Calculations on PdPtAg10 (space group C2/m) with optB88-vdW (remark: doubtful: it includes the strain energy of another functional's geometry) yield an energy relative to the composition-weighted average of PdAg5 and PtAg5 in their Cmmm forms of -1.877 meV atom⁻¹.